{"compound": "monoclinic Pb2Zn2SeS3", "space_group": "Pm, No. 6", "method": "DFT-PBEsol", "lowest q = 0 optical phonon frequency ν_opt (minus sign if imaginary) [cm^-1]": 42.16, "⟨ε_∞⟩": 8.966, "direction-averaged n(0)": 2.994}
{"compound": "AgAlTe2", "space_group": "I-42d", "system": "-0.8% uniaxial strain along [110]", "method": "DFT-r2SCAN", "lowest q = 0 optical phonon frequency ν_opt (minus sign if imaginary) [cm^-1]": 31.71, "⟨ε_∞⟩": 7.595, "direction-averaged n(0)": 2.756}
{"compound": "orthorhombic Nb2Zr2CN3", "space_group": "Cmmm, No. 65", "method": "MACE-MPA-0 (machine-learned potential)", "lowest q = 0 optical phonon frequency ν_opt (minus sign if imaginary) [cm^-1]": 37.06}
{"compound": "orthorhombic IrPd5Mo2", "space_group": "Amm2, No. 38", "method": "SevenNet-0 (machine-learned potential)", "lowest q = 0 optical phonon frequency ν_opt (minus sign if imaginary) [cm^-1]": 63.69}
{"compound": "tetragonal CuTi2Ge", "space_group": "P4/mmm, No. 123", "system": "ε_biax = +1% in the (001) plane, all other strains zero", "method": "optPBE-vdW", "remark": "doubtful: differences from other cells or methods may come from unequal k-meshes, smearings or other settings", "lowest q = 0 optical phonon frequency ν_opt (minus sign if imaginary) [cm^-1]": 106.2}
{"compound": "cubic PbSnMg6NF", "space_group": "F-43m, No. 216", "method": "DFT (LDA)", "lowest q = 0 optical phonon frequency ν_opt (minus sign if imaginary) [cm^-1]": 80.42}
{"compound": "cubic AgAuNi2", "space_group": "Fm-3m, No. 225", "system": "cell parameters taken from Ni2AuSn", "method": "GAM", "lowest q = 0 optical phonon frequency ν_opt (minus sign if imaginary) [cm^-1]": 129.8}
{"compound": "CaLa2Ga3", "space_group": "P4/mmm", "method": "DFT (LDA)", "lowest q = 0 optical phonon frequency ν_opt (minus sign if imaginary) [cm^-1]": 56.83}
{"compound": "LaPbO2Br", "space_group": "I4mm", "method": "MACE-MPA-0 (machine-learned potential)", "lowest q = 0 optical phonon frequency ν_opt (minus sign if imaginary) [cm^-1]": 63.42}
{"compound": "Cd7S2Se2Te3", "space_group": "R3m", "system": "on the lattice of Hg7S2Se2Te3", "method": "Stillinger-Weber (force field)", "lowest q = 0 optical phonon frequency ν_opt (minus sign if imaginary) [cm^-1]": 26.21}
{"compound": "InSiS3", "space_group": "P-31m", "system": "+0.5% biaxial strain in the (0001) plane", "method": "PET-MAD-S 1.6+D3(BJ) (machine-learned potential)", "lowest q = 0 optical phonon frequency ν_opt (minus sign if imaginary) [cm^-1]": 59.17}
{"compound": "SiO2", "space_group": "P6322", "method": "r2SCAN+D4", "lowest q = 0 optical phonon frequency ν_opt (minus sign if imaginary) [cm^-1]": -30.38, "direction-averaged n(0)": 1.448, "n_e − n_o": 0.004, "measured": "SiO2 (amorphous): refractive index 1.458 (visible); SiO2 (quartz, P3121): size of the birefringence 0.009 (approximate value)"}